Q: What does DFT-r2SCAN give for Al5RhNi4 in P4/mmm?
A: The bulk modulus is 184 GPa.

Task: estimate the DFT-r2SCAN result for Y4GeAs3 in Pm-3m.
Answer: field gradient Vzz (Ge) 0.00 ×10²¹ V/m², field gradient Vzz (As) -1.52 ×10²¹ V/m², field gradient's asymmetry (As) 0.00, quadrupole coupling size (As) 11.4 MHz and highest NQR line (As) 5.72 MHz

Q: What does r²SCAN+rVV10 give for LiUO2(PO4)·4H2O in P4/n?
A: The elastic constant (C11) is 103 GPa, the elastic constant (C12) is 5.0 GPa, the elastic constant (C13) is 19.4 GPa, the elastic constant (C33) is 42.4 GPa, the elastic constant (C44) is 8.3 GPa and the elastic constant (C66) is 15.8 GPa.

Q: What does DFT-r2SCAN give for NdPdSb2 in P4/nmm?
A: The plasma frequency is 3.93 eV, the rms Fermi velocity is 4.88 ×10⁵ m/s, the resistivity times mean free path is 17.8 ×10⁻¹⁶ Ω m², the lowest plasma frequency is 2.33 eV, the highest plasma frequency is 4.52 eV and the resistivity times mean free path along best axis is 13.7 ×10⁻¹⁶ Ω m².

Q: What does DFT-r2SCAN give for AuPt3B in C2/m?
A: The computed band gap with spin-orbit coupling is 0.00 eV.

Q: What does DFT-r2SCAN give for Li5NaCl6 in C2/m?
A: The energy above hull is 11 meV/atom, the cohesive energy is 3.46 eV/atom and the density is 2.12 g/cm³.

Q: What does DFT-r2SCAN give for ruthenium-99 Mössbauer spectra of Pt4RuW5 in P4/mmm?
A: The isomer shift against Ru metal (Ru) is 0.10 mm/s, the quadrupole coupling (Ru) is 0.10 mm/s, the field gradient Vzz (Ru) is 1.30 ×10²¹ V/m² and the field gradient's asymmetry (Ru) is 0.00.

Task: estimate the DFT-r2SCAN result for Ti2IrCu in P4/mmm.
Answer: states at Fermi level with spin-orbit coupling 0.86 per eV per atom and cohesive energy with spin-orbit coupling 5.45 eV/atom

Q: What does DFT-r2SCAN give for CoTmGe2 in Cmcm?
A: The field gradient Vzz (Co) is 0.36 ×10²¹ V/m², the field gradient's asymmetry (Co) is 0.49, the quadrupole coupling size (Co) is 3.66 MHz and the highest NQR line (Co) is 0.765 MHz.

Q: What does r²SCAN+U give for Mo2ScBa3O9 in Cm?
A: The elastic constant (C46) is 6.4 GPa.

Q: What does DFT-r2SCAN give for Fe4MoNb in F-43m?
A: The nearest neighbours (Fe–Fe) is 2.41 Å, the nearest neighbours (Mo–Fe) is 2.83 Å and the nearest neighbours (Nb–Fe) is 2.84 Å.

Q: What does DFT-r2SCAN give for VNbSi4 in P2?
A: The mean Bader basin volume (Nb) is 13.3 Å³, the mean Bader basin volume (V) is 10.1 Å³ and the mean Bader basin volume (Si) is 14.6 Å³.

Q: What does r²SCAN+U give for IrMn2Ba3O9 in R-3m?
A: The net moment is 0.00 μB per atom.

Q: What does DFT-r2SCAN give for IrMgGe2 in Cmcm?
A: The quadrupole coupling size (Ge) is 40.1 MHz and the highest NQR line (Ge) is 6.65 MHz.

Q: What does r²SCAN shifted to the HSE06 gap give for Mo2CaSrO8 in I-4m2?
A: The refractive index at 589 nm (across c) is 1.90 and the refractive index at 589 nm (along c) is 2.01.

Q: What does DFT-r2SCAN give for Ba2Cu2CmNbO8 in P4/mmm?
A: The nearest neighbours (Nb–O) is 1.96 Å, the nearest neighbours (Cu–O) is 1.98 Å, the nearest neighbours (Cm–O) is 2.48 Å and the nearest neighbours (Ba–O) is 2.82 Å.

Task: estimate the r²SCAN+rVV10 result for MgSrBaAs2 in Cmc2_1.
Answer: mean Bader charge (Ba) 1.33 e, mean Bader charge (Sr) 1.37 e, mean Bader charge (Mg) 1.54 e and mean Bader charge (As) -2.12 e

Q: What does DFT-r2SCAN give for Zn5Ni4 in I4/mmm (remark: metallic, and in good metals electrons carry most of the heat)?
A: The bulk over shear modulus is 2.67, the longitudinal sound speed is 5.20 km/s, the transverse sound speed is 2.60 km/s, the mean sound speed is 2.91 km/s, the Debye temperature is 380 K and the minimum lattice thermal conductivity is 1.1 W/(m K).

Task: estimate the r²SCAN+rVV10 result for CdCsAsSe3 in P2_1/c.
Answer: electron density of states mass 5.3 m_e, effective density of conduction states at 300 K 3e+20 per cm³, distance to the next conduction band 0.00 eV, hole mass 2.2 m_e, hole density of states mass 3.9 m_e and effective density of valence states at 300 K 1.9e+20 per cm³

Q: What does r²SCAN+rVV10 shifted to the HSE06 gap give for ZrAg2Cs2Te4 in C222?
A: The refractive index at 589 nm (along a) is 2.83, the refractive index at 589 nm (along b) is 2.78 and the refractive index at 589 nm (along c) is 2.80.

Task: estimate the r²SCAN + SOC result for GaPb2LiCl6 in R3.
Answer: valence spin splitting 0.00 meV, conduction spin splitting 230 meV and conduction spin splitting coefficient α 1.0 eV Å

Q: What does r²SCAN+rVV10 give for C26H26Br2O2P2 in P-1?
A: The electron density of states mass is 5.4 m_e, the effective density of conduction states at 300 K is 3.2e+20 per cm³, the distance to the next conduction band is 0.00 eV, the hole density of states mass is 18 m_e, the effective density of valence states at 300 K is 1.9e+21 per cm³ and the distance to the next valence band is 0.04 eV.

Q: What does DFT-r2SCAN give for PtMn2Ta in P4/mmm?
A: The states at the Fermi level per eV per atom of its element (Ta 5d) is 0.38, the states at the Fermi level per eV per atom of its element (Mn 3d) is 0.51 and the states at the Fermi level per eV per atom of its element (Pt 5d) is 0.14.

Task: estimate the r²SCAN+rVV10 shifted to the HSE06 gap result for Ba2ThS4 in Pbam.
Answer: refractive index at 589 nm (along a) 2.32, refractive index at 589 nm (along b) 2.31 and refractive index at 589 nm (along c) 2.36